Calculated properties

Formula  Case  Functional  Remark  Electron affinity [eV]
MoSe2  nanosheet  LAK  -  4.08
PtSSe  nanosheet, under an in-plane biaxial strain of +2%  PBEsol  -  4.47
MoS6W2  nanosheet  PBEsol  -  3.95
HfS2  nanosheet  PBEsol  -  5.21
In2SSe  nanosheet, under an in-plane biaxial strain of -1%  LAK  doubtful  4.24
BiGeSbTe4  nanosheet, under an in-plane biaxial strain of -2%  HSE06  doubtful  3.99
GaS  nanosheet  PBEsol  -  3.77
Al2SeS  sheet  PBEsol  doubtful  4.10
IK  nanosheet  SCAN  -  1.24
BiInSe2Te  sheet  PBE  doubtful  4.52
PbO  sheet  LDA  -  2.07
Y2Te3  sheet  PBE  -  4.59
Cd3F8Zn  nanosheet  LDA  -  5.09
MoS4W  nanosheet  LDA  -  4.13
SSeSn  nanosheet  HSE06  doubtful  5.27
MoSSe  nanosheet  PBE  doubtful  4.53
GeSe  nanosheet, under an in-plane biaxial strain of +2%  LDA  -  3.69
SnSb2Te4  sheet, -1.5% biaxial strain in its plane  r2SCAN  -  3.95
HfSe2  nanosheet  PBE  -  4.94
Sn3Se4S2  sheet, +2% uniaxial strain in its plane, at right angles to a shortest lattice vector, other dimensions held  HSE06@PBE  -  5.13
In3AlGa2Se6  sheet, +4.8% biaxial strain in its plane  PW91  doubtful  4.68
Br2HfN2Zr  nanosheet, uniaxially strained in-plane by +3%, normal to a shortest lattice vector  PBE  -  4.34
As2O3  sheet  HSE06@PBE  -  1.46
Sb2SeTe2  sheet, -1.5% biaxial strain in its plane  LAK  doubtful  3.71